Simulation summary

- F1 La2 N1 Se1 (space group C2/m, monoclinic): DFT (r2SCAN) average nearest-neighbor distance around La (CN = 3) 2.434 Å
- F2 La1 Lu3 N2 Se2 (space group Cm, monoclinic): DFT (r2SCAN) average nearest-neighbor distance around La (CN = 3) 2.398 Å, average nearest-neighbor distance around Lu (CN = 3) 2.267 Å